DFT results

amorphous InGaZnO4, O atom (of a hydroxyl; neighbours Zn at 1.96 Å (which has 5 O), Zn at 2.10 Å (4 O), In at 2.25 Å (5 O); H at 0.978 Å; 0.98 Å from the defect) at interstitial H (charge -1; as a hydroxyl; nearest metals Zn at 2.4 Å, In at 2.6 Å, In at 2.6 Å, Zn at 2.8 Å and In at 3.2 Å)
functional: r²SCAN
remark: not checked against measurements; a learned potential made the glass; it may ionize in a larger cell; metals trap two of the electrons, and in HSE06 such forms are almost never as stable as charge +1; includes a lasting rearrangement of the glass; without the cell's charged background, about 0.2 eV higher per unit of positive charge; with the core hole its sign may differ
O 1s XPS binding energy shift (initial-state approximation) referenced to the mean of all O sites in the defect-free film: 0.99 eV
initial-state O 1s core-level binding energy shift relative to the same atom in the defect-free structure: 0.91 eV